First-principles data

a freestanding (111)-oriented monoclinic HfO2 (P21/c) thin film with a thickness of 6 cation layers (clean film with 2 Al on the Hf sublattice and 1 O vacancy per cell (A = 49 Å²), Al in the cation layer nearest the vacuum) was studied in r2SCAN on r2SCAN+rVV10 geometries (remark: not checked against measurements), where its dissolution energy of α-Al₂O₃ in the host, with monoclinic HfO2 expelled equals 0.604 eV per Al and its change in the vacuum level difference across the slab relative to the undoped slab (surface closer to the dopants minus surface farther away) equals 0.25 eV.

Within DLPNO-CCSD(T)/CBS//B3LYP-D4 plus ωB97M-V/SMD solvation, the Si-Si bond-breaking attack of OH⁻(aq) on the Si(OH)3-SiH2SiH3 cluster model of silicon (3 additional explicit water molecules, 1 M etchant, associative mechanism) (remark: this method missed its lab check) is found to have a product-complex free energy at 25 °C, referenced to the free reactants of -112.8 kJ mol⁻¹.

Within r2SCAN ΔSCF on r2SCAN+rVV10 geometries, a C atom (in C9H9O3Ru; bonded to 3 H and C) of the adsorbed product of the step Ru(dmbd)(CO)3 → C9H9O3Ru* + H* (Ru(dmbd)(CO)3 dissociates at a C-H bond of one of the diene's methyls; dmbd = 2,3-dimethylbutadiene) on p(2×2)-O/Pt(111) (0.25 ML, fcc hollow) (at a coverage of 0.94/nm²) (remark: not checked against measurements; the program warned about the relaxation's electronic state; the product may have lower forms) is found to have a core-level C 1s binding-energy shift (relative to C bonded to 3 H and C in gaseous Ru(dmbd)(CO)3, after adding the adsorbate-free surface's work function) of -0.86 eV, an initial-state part of the C 1s shift (relative to C bonded to 3 H and C in gaseous Ru(dmbd)(CO)3, after adding the adsorbate-free surface's work function) of 0.97 eV and a final-state (screening) part of the C 1s shift (relative to C bonded to 3 H and C in gaseous Ru(dmbd)(CO)3, after adding the adsorbate-free surface's work function) of -1.83 eV.

In_3/TaC(100) (clean surface) (minimum-energy configuration found, non-reacted with the surface) was studied in PBEsol (remark: the same calculation in r2SCAN+rVV10 missed its lab check), where its cluster binding energy per atom vs. separated adatoms on the surface (positive = bound) equals 0.29 eV, its detachment energy of one atom to an isolated adatom equals 0.34 eV and its energy released per atom on forming the adsorbed cluster from free gas-phase atoms (positive if exothermic) equals 2.77 eV.

Within r2SCAN with HSE06 band edges, a Pd substitutional on Sc in ScAl7N8 (space group #8) (alloy with an ordered atomic arrangement) (remark: a charge may not be stable; the carriers may be the host's own) is found to have a maximum stable charge state of 3 e.

Within r2SCAN-D4/SMD//B3LYP-D4, Si cluster model Si(OH)3-SiH(SiH3)2 undergoing Si-Si oxidation by aqueous peroxyacetic acid (3 more waters included explicitly, 1 mol dm⁻³ etchant, oxidation proceeds stepwise) (remark: this method missed its lab check) is found to have a Δ‡G at 25 °C (greatest increase from the reactants or any preceding local minimum) of 58.8 kJ mol⁻¹ and a log10 of the reaction rate per bond in 1/s from the Eyring equation at 25 °C with 1 M etchant of 2.5.

An interstitial Co atom in zinc-blende SiGe (an ordered alloy, charge +1, spin 1, about Td symmetry, nucleus: Ge with 4 Si at 2.40 Å, 4.86 Å from the atom with the most spin, mean of 4 alike) was studied in HSE06, where its atomic spin population (Voronoi partitioning) equals -0.003 electrons, its site-projected net spin of s character (PAW sphere) equals -0.001 electrons and its l = 1 component of the spin population in the atom's PAW sphere equals -0.002 electrons.

the reaction Al(Me-amd)(C2H5)* → Al(Me-amd)* + C2H5* on Al/Cu-terminated η2-CuAl(001) (axes b < c < a) (Me-amd: N,N'-dimethylacetamidinate) was studied in rev-vdW-DF2 (remark: this method missed its lab check; a much lower path may exist), where its transition-state energy relative to the adsorbed reactant equals 1.65 eV.

the reaction Ru(Me-amd)2(CO)2* → Ru(Me-amd)(CO)2* + Me-amd* on Ru(0001) precovered with 1.3 Me-amd per nm² (1.59 nm² cell, Me-amd: N,N'-dimethylacetamidinate) was studied in harmonic transition-state theory on rev-vdW-DF2 (remark: this method missed its lab check on clean surfaces' barriers; the search may have missed a lower arrangement of the layer; may be too fast, as any rise to the separated fragments isn't counted), where its base-10 logarithm of the forward reaction rate constant in s⁻¹ at 200 °C equals 9.0, its base-10 logarithm of the forward reaction rate constant in s⁻¹ at 300 °C equals 9.7, its base-10 logarithm of the forward reaction rate constant in s⁻¹ at 400 °C equals 10.2 and its log10 of the reactive sticking probability at 300 °C, assuming no blocking by the layer equals 0.0.

the reaction Si3H8* → SiH3SiHSiH3* + H* on Si-terminated PtSi(011) (axes b < a < c) precovered with 15.8 Si per nm² (simulation cell of 1.58 nm² in the surface plane) was studied in optB88-vdW//rev-vdW-DF2 (remark: not checked against measurements; the surface itself rearranges; the layer rearranges into a lower form than its reference; an adsorbed state may be short-lived; the search may have missed a lower arrangement of the layer), where its ΔrE for separately adsorbed species equals -1.59 eV.

Within rev-vdW-DF2, the band of the Ge-H stretch of GeH bonded to Ge and two Si (one mode per cell) at the reacting site after the step BH3(g) → BH2* + H* (at two bonded surface atoms (bare Ge and bare Ge)) on Si(110) covered with hydrogen except at the reacting site (lateral cell size 1.3 nm²) (remark: not checked against measurements; the product may have lower forms) is found to have an infrared band strength per cell for out-of-plane polarisation of 9.0 km/mol.

A Cu substitutional on Ga adjacent to a Si substitutional on Ga in zinc-blende GaAs (space group #216) (global-minimum configuration found for each charge state) was studied in DD-r2SCAN, where its acceptor ionization energy (0/−1) equals 0.34 eV, its pressure derivative of the (0/-1) level position above the valence-band maximum equals 0 meV/GPa and its linear pressure coefficient of E_CBM − ε(0/-1) equals 114 meV/GPa.

(0001)-oriented wurtzite Ga0.67Sc0.33N between shorted (111)-oriented iridium electrodes (8 cation monolayers, chemically ordered with zigzag rows of the minor cation, single-domain state, abrupt contacts to fcc Ir strained onto the film) was studied in r2SCAN+rVV10 (remark: not checked against measurements), where its principal strain ε_min of the electrode constrained to the film lattice (negative if compressive) equals 1.1 % and its highest eigenvalue of the in-plane strain tensor of the electrode matched to the film (tension positive) equals 1.1 %.

Within LAK on r2SCAN geometries, an O atom (bonded to 1 In and 2 Zn; 3.81 Å from the defect) at an O vacancy (charge +2; the missing O was bonded to 2 In and 2 Zn; nearest metals In at 2.2 Å, Zn at 2.2 Å, In at 2.3 Å, Zn at 2.8 Å and Zn at 3.4 Å) in amorphous indium-zinc oxide (1:2 In:Zn) (remark: such values missed their lab check; a learned potential made the glass) is found to have a ¹⁷O quadrupolar coupling constant C_Q of 4.16 MHz.

A Hg substitutional on Al in corundum (Al2O3) (spin state with total moment 1 μB for defect charge +2 and 2 μB for defect charge +1) was studied in r2SCAN (remark: one charge would lose its carrier to a band; this method missed its lab check), where its (+2/+1) double donor level above the valence band equals -0.10 eV and its (+2/+1) double donor level below the conduction band equals 7.25 eV.

the gas-phase ion-pair formation e⁻ + Ge(OEt)2 → Ge(OEt)⁺ + OEt⁻ + e⁻ was studied in CCSD(T)//ωB97X-D3(BJ) (remark: not checked against measurements), where its thermodynamic energy threshold E_thr at 0 K equals 8.76 eV.

An O substitutional on N adjacent to an interstitial O atom in β-Si3N4 (space group #176) (3-coordinate N site, mean N–Si bond length 1.73 Å, spin-only moments 1 μB (charge 0) and 0 μB (charge -1)) was studied in HISS (remark: this method missed its lab check), where its acceptor ionization energy (0/−1) equals 1.77 eV and its (0/−1) acceptor level below the conduction band equals 4.86 eV.

Within HSE06, a N substitutional on O adjacent to a W substitutional on In in InGaZnO4 (space group #10) (Ga and Zn ordered in rows, charge +1, spin 1/2, on the In site with 6 O at a mean 2.19 Å and the O site with 1 Ga and 3 In at a mean 2.15 Å, about Cs symmetry) (remark: sensitive to the k-mesh) is found to have a total gallium spin population of 0.00 electrons, a total indium spin population of 0.04 electrons, a total nitrogen spin population of -0.04 electrons, a total oxygen spin population of 0.20 electrons, a total tungsten spin population of 0.79 electrons and a total zinc spin population of 0.01 electrons.

The reaction Ba(py)2* + 2 F* → Ba vacancy + BaF2(py)2(g) (py = pyridine) at a top Ba atom (originally bonded to 7 F) on BaF2(111) facet (lateral cell area of 1.48 nm²) was studied in r2SCAN+rVV10 (remark: not checked against measurements; a state may be metastable), where its desorption energy (E_des) of the etch product equals 5.62 eV.

Within r2SCAN on HSE06 geometries, Tc on Mg's site in MgO (space group Fm-3m) (charge +3, spin 1, about D4h symmetry, nucleus: Tc with 6 O at 1.93 to 2.01 Å, part of the defect and with the most spin) is found to have an atomic spin population (Voronoi partitioning) of 1.524 electrons.

interstitial Y in a-C:H (36 at.% H) (q = +1, midgap Fermi level, mean over the most stable site in each supercell) was studied in PBEsol on r2SCAN geometries (remark: not checked against measurements; the glass is a bond-switching model; the glass settled further in some cells), where its solution energy with bulk yttrium as the reference state equals -0.25 eV and its solution energy referenced to the isolated Y atom equals -4.86 eV.

Within one-shot HSE06 on r2SCAN+rVV10 orbitals and geometries, a substrate-free ultrathin film of anatase-type TiO2 (parent space group I41/amd, (101) orientation, 6 cation layers) ((2×1) surface supercell, unpassivated, 2 Sc_Ti + 1 V_O per 39 Å², dopants in the central layers) (remark: not checked against measurements) is found to have a solution energy (taking up bixbyite Sc2O3 and giving off rutile TiO2) of 0.773 eV per Sc.

An O atom (neighbours Zn at 1.99 Å (which has 4 O), Zn at 2.00 Å (4 O), In at 2.33 Å (6 O), In at 2.42 Å (6 O), In at 2.58 Å (6 O); 2.69 Å from the defect) at an O vacancy holding one H (charge -1; as H on metal; the missing O was bonded to 1 In and 3 Zn; nearest metals Zn at 2.0 Å, Zn at 2.2 Å, In at 2.2 Å, Zn at 2.4 Å and Zn at 3.2 Å) in a-InGaZnO (In:Ga:Zn = 2:1:3) was studied in LAK ΔSCF on r2SCAN geometries (remark: not checked against measurements; a learned potential made the glass; it may ionize in a larger cell; metals trap two of the electrons, and in HSE06 such forms are almost never as stable as charge +1; without the cell's charged background, about 0.2 eV higher per unit of positive charge), where its core-electron binding energy shift ΔCEBE of O 1s from the O mean in the defect-free film equals -0.35 eV.

Within r2SCAN-D4//ωB97X-D3(BJ), the dissociative attachment of a free electron to MgCl(NiPr2) (gas phase, products Mg(NiPr2)⁻ and Cl) (remark: not checked against measurements) is found to have a thermodynamic energy threshold E_thr at 0 K of 4.00 eV.

Within ωB97M-V/SMD//B3LYP-D4, the aqueous cleavage of the Ta-N bond of TaO(OH)2-NHTaO(OH)2 (a cluster model of the oxidised surface of a nitride of Ta) by H2O2 (keeping its O-O bond) (3 further explicit waters, etchant at 1 mol/L, a path on which the metal first binds the new group) (remark: this method missed its lab check; the change with temperature is unreliable; the metal has fewer neighbors than in many solids, so may react far more easily than its film; the metal may hold too few waters; ωB97M-V's barriers on metals are below measured ones; forms with a further bridge, which can be much lower, were left out) is found to have a Δ‡G at 80 °C (greatest increase from the reactants or any preceding local minimum) of 43.8 kJ mol⁻¹ and a log10 of the reaction rate per bond in 1/s from the Eyring equation at 80 °C with 1 M etchant of 6.4.

Within r2SCAN, InP (F-43m) with a substitutional calcium concentration of 1.2×10²¹ cm⁻³ (6.25% of the indium sublattice) (ordered doping with neutral centers, lattice parameters constrained to undoped r2SCAN+rVV10 values, excluding spin-orbit coupling) (remark: not checked against measurements) is found to have a M_rms·V_cell for dopant scattering of holes (q = 0.76 Å⁻¹, states 0.25 eV from Ev) of 40 eV Å³.

the gas-phase ligand-exchange reaction HfH3(CH3O) + BH3 → HfH4 + BH2OCH3 was studied in ωB97X-D3(BJ), where its newly formed Hf–H bond distance in product 1 equals 1.85 Å, its BO_Mayer(Hf–H) of the new bond in product 1 equals 0.96, its net atomic charge of Hf in the first product by Hirshfeld partitioning equals 0.76 e, its new B–O bond length in the second product equals 1.34 Å, its Mayer bond index for the B-O bond formed in the second product equals 1.38 and its Hirshfeld charge at the B center of the second product equals 0.19 e.

The reaction Si-O + HBr → Si-Br + H-O of one molecule with one Si-O bond in normal-density amorphous SiO2 generated by bond switching (attack at the Si of one SiO4 unit, 1.63 Å bond picked for low final-state energy, leaving O shared by 2 Si with a bridging angle of 133°) was studied in PBE0-D3(BJ) on r2SCAN+rVV10 geometries (remark: the glass is a bond-switching model), where its calculated band gap Eg at Γ of the pristine host (no molecule present) equals 8.31 eV, its calculated Γ-point band gap of the supercell in the pre-reaction complex equals 7.08 eV, its calculated Γ-point band gap of the cell at the transition state equals 6.25 eV and its calculated Γ-point electronic gap of the cell in the reaction's final state equals 7.40 eV.

the rupture of the Si–N linkage upon OH⁻ attack on Si(OH)3–NH2 (a molecular model of silicon nitride) in aqueous media (2 additional explicit water molecules, 1 M etchant, associative mechanism) was studied in ωB97M-V/C-PCM//B3LYP-D4 (remark: this method missed its lab check; the change with temperature is unreliable; ωB97M-V's Si-N barriers are far below those from measured etch rates), where its log10 of the reaction rate per bond in 1/s from the Eyring equation at 80 °C with 1 M etchant equals 7.2.

Within r2SCAN+rVV10, a single Co adatom on Ta(110) with Pb in a quarter of its top layer (remark: not checked against measurements; the adatom is metastable, as it's lower once it enters or rearranges the surface; functionals disagree on its spin; the added element's arrangement is assumed) is found to have a lowest hopping diffusion barrier of 1.095 eV.

an adlayer of MeCp on Si-terminated HfSi(210) (axes b < c < a) (simulation cell of 2.14 nm² in the surface plane) was studied in RPBE//rev-vdW-DF2 (remark: not checked against measurements), where its E_form per adsorbate (mean, 3.3 nm⁻², reference states CH4(g), H2(g)) equals 7.37 eV.

Randomly distributed Zr vacancies in Zr2Si (space group #140) (6.2 per 100 lattice sites, i.e. 9% of the Zr sublattice, ferromagnetic initialization) was studied in PBEsol (remark: from only one cell; not fully relaxed; relaxed without spin), where its approx. Zr share of PDOS(EF) equals 95 % and its approx. Si share of PDOS(EF) equals 5 %.